Formula  Symmetry  Theory  Result
tetragonal intermetallic La5Ag4Zn  P4/mmm, No. 123  r2SCAN  volume 27.5 Å³ per atom
triclinic Cu3(P2O7)2  P-1, No. 2  r2SCAN  mean Bader charge (Cu) 1.42 e; mean Bader charge (P) 3.88 e; mean Bader charge (O) -1.41 e
orthorhombic intermetallic CaRh2In3  Cmcm, No. 63  r2SCAN  states at the Fermi level per eV per atom of its element (Ca 3d) 0.42; states at the Fermi level per eV per atom of its element (Rh 4d) 0.49; states at the Fermi level per eV per atom of its element (In 5s) 0.048; states at the Fermi level per eV per atom of its element (In 5p) 0.40
tetragonal lanthanum iridium sulfide La3IrS2  I4/mmm, No. 139  r2SCAN+rVV10  reflectance (450 nm) 30 %; reflectance (550 nm) 33 %; reflectance (633 nm) 30 %; reflectance (650 nm) 30 %
orthorhombic intermetallic Ba2Mg5Ag4  Fmmm, No. 69  r2SCAN  bulk modulus 36 GPa
tetragonal intermetallic Ni5ZnGa4  P4/mmm, No. 123  r2SCAN  bulk modulus 175 GPa
tetragonal ordered BaZn2Sn0.5Ge1.5  P-4m2, No. 115  r2SCAN  colour CIELAB (L*) 77; colour CIELAB (a*) 0.00; colour CIELAB (b*) -5; colour CIELAB (C*) 5
tetragonal vanadium molybdenum silicide VMo2Si  P42/mmc, No. 131  r2SCAN  energy of formation -0.43 eV per atom
CoPt9Zn2  P4/mmm  r2SCAN  largest spin moment within a sphere 2.33 μB
tetragonal ThNi2B2C  I4/mmm, No. 139  r2SCAN  permittivity at 633 nm (ε1) 2.3; permittivity at 633 nm (ε2) 22
orthorhombic cesium potassium magnesium bromide CsK2MgBr5  Immm, No. 71  HSE06  theoretical band gap 5.12 eV
monoclinic tantalum molybdenum gallium carbide Ta2Mo4Ga3C3  C2/c, No. 15  r2SCAN  states at Fermi level with spin-orbit coupling 0.61 per eV per atom
hexagonal ruthenium vanadium sulfide RuV3S6  P6322, No. 182  r2SCAN  quadrupole coupling size (S) 6.72 MHz; highest NQR line (S) 3.43 MHz
triclinic C11H11AgN2O3S  P-1, No. 2  r2SCAN+rVV10  electrons per atom (filled shells, N 2p) 3.2; band centre from the valence band top (filled shells, N 2p) -5.45 eV; electrons per atom (filled shells, H 1s) 0.7; band centre from the valence band top (filled shells, H 1s) -6.09 eV; electrons per atom (filled shells, S 3p) 1.4; band centre from the valence band top (filled shells, S 3p) -6.94 eV
monoclinic thallium mercury neptunium chloride Tl2HgNpCl8  P2/m, No. 10  r2SCAN+U  theoretical least direct gap 2.19 eV; theoretical band gap with spin-orbit coupling 2.01 eV
tetragonal intermetallic Nb14WAl  P4/mmm, No. 123  r2SCAN  interband ε2 (0.5 eV) 107; interband ε2 (0.75 eV) 79; interband ε2 (1 eV) 53; interband ε2 (1.25 eV) 42; interband ε2 (1.5 eV) 31; interband ε2 (2 eV) 19
tetragonal intermetallic YCu8Zn4  I4/mmm, No. 139  r2SCAN  colour CIELAB (L*) 86; colour CIELAB (a*) 7; colour CIELAB (b*) 8; colour CIELAB (C*) 10
CaAgTi(PO4)3  R3c  HSE06  theoretical band gap 2.09 eV
orthorhombic intermetallic Sr3Al2Sn2  Immm, No. 71  r2SCAN  elastic constant (C44) 21.1 GPa; elastic constant (C55) 27.8 GPa; elastic constant (C66) 31.1 GPa
CaLaCuAg  F-43m  r2SCAN  bulk modulus 51 GPa
tetragonal ordered SrPt2Sn1.5Si0.5  P-4m2, No. 115  r2SCAN  electrons per atom (filled shells, Si 3p) 3.0; band centre from the Fermi level (filled shells, Si 3p) -3.28 eV
triclinic C16H14N2O4  P-1, No. 2  r2SCAN with spin–orbit coupling  valence spin splitting 0.00 meV; valence spin splitting coefficient α 0.00 eV Å; conduction spin splitting 0.00 meV; conduction spin splitting coefficient α 0.00 eV Å
orthorhombic manganese tin selenide MnSn2Se3  Pnma, No. 62  r2SCAN+rVV10  sizes of spin moments (with spin-orbit coupling, Mn) 4.17 μB
triclinic C12H18Co3N4O18  P-1, No. 2  r2SCAN+U+rVV10  electrons per atom (filled shells, C 2p) 2.1; band centre from the valence band top (filled shells, C 2p) -5.86 eV; electrons per atom (filled shells, O 2p) 4.9; band centre from the valence band top (filled shells, O 2p) -4.13 eV
monoclinic BaZn2(PO4)2  P21/c, No. 14  r2SCAN  mean electron mass 0.51 electron masses
orthorhombic intermetallic LaPdCu2Ga2  Cmmm, No. 65  r2SCAN  electrons per atom (filled shells, La 5d) 2.2; band centre from the Fermi level (filled shells, La 5d) -2.45 eV; electrons per atom (filled shells, La 4f) 0.2; band centre from the Fermi level (filled shells, La 4f) -2.17 eV; electrons per atom (filled shells, Pd 4d) 9.3; band centre from the Fermi level (filled shells, Pd 4d) -3.34 eV
monoclinic cesium copper cadmium chloride Cs3CuCd2Cl9  C2/m, No. 12  r2SCAN+U+rVV10  field gradient Vzz (Cu) -17.6 ×10²¹ V/m²; field gradient's asymmetry (Cu) 0.01; quadrupole coupling size (Cu) 93.4 MHz; highest NQR line (Cu) 46.7 MHz; field gradient Vzz (Cd) -4.71 ×10²¹ V/m²; field gradient's asymmetry (Cd) 0.08
tetragonal ordered Hf0.5Zr0.5Ir3  P4/mmm, No. 123  r2SCAN  colour CIELAB (L*) 75; colour CIELAB (a*) 4; colour CIELAB (b*) -1; colour CIELAB (C*) 4
trigonal intermetallic Ca3YAl8  P3m1, No. 156  r2SCAN  interband ε2 (0.5 eV) 109; interband ε2 (0.75 eV) 60; interband ε2 (1 eV) 33; interband ε2 (1.25 eV) 24; interband ε2 (1.5 eV) 19; interband ε2 (2 eV) 20
monoclinic Li2CoP4O12  C2/c, No. 15  r2SCAN+U  field gradient Vzz (Li) -0.175 ×10²¹ V/m²; field gradient's asymmetry (Li) 0.79; quadrupole coupling size (Li) 0.170 MHz; highest NQR line (Li) 0.093 MHz; field gradient Vzz (Co) 9.81 ×10²¹ V/m²; field gradient's asymmetry (Co) 0.31
triclinic intermetallic ScTaNb4  P-1, No. 2  r2SCAN  absorption of a small sphere in water (400 to 700 nm) 15 μm²/μm³; absorption of a small sphere in water (700 to 1350 nm) 3.3 μm²/μm³
monoclinic intermetallic Ca3Pd4Ga7  C2/m, No. 12  r2SCAN  absorption of a small sphere in water (400 to 700 nm) 19 μm²/μm³; absorption of a small sphere in water (700 to 1350 nm) 4.2 μm²/μm³